Calculated properties

## MoSe₂ (2H polytype, P63/mmc) containing 5.0×10²⁰ As atoms per cm³ on 1.56% of its Se lattice sites, layered bulk, neutral dopants in a periodic supercell, undoped r2SCAN+rVV10 lattice parameters, without SOC
TASK on r2SCAN+rVV10 geometries results
remark: not checked against measurements; the sampled k-points may miss some valleys
Fermi energy measured down from the top of the valence band in the dopant-free host with as many holes and a uniform neutralizing background: 0.253 eV

## Mg-doped InAs (F-43m, 2.8×10²⁰ cm⁻³, 1.56% of In sites substituted), neutral dopant repeated periodically, cell clamped at the dopant-free r2SCAN+rVV10 lattice, SO coupling ignored
r²SCAN results
remark: not checked against measurements
E_V − E_F: 0.112 eV
depth of the Fermi level below the CBM: 0.275 eV